DFT results

ordered HfGa0.5Al0.5 (Cmmm, orthorhombic) by DFT-PBE -> calculated band-gap energy 0.0 eV
rock-salt rubidium chloride, -3% biaxial strain in the (001) plane by DFT-PBEsol -> calculated band-gap energy 5.0 eV; vs experiment: unstrained RbCl (Fm-3m): band gap 8.3 eV
ordered Si0.5Ge0.5O2 (I41md, tetragonal) by DFT-PBE -> calculated band-gap energy 3.1 eV
zirconium germanate (Cmmm, orthorhombic) by HSE06@PBE -> calculated band-gap energy 3.2 eV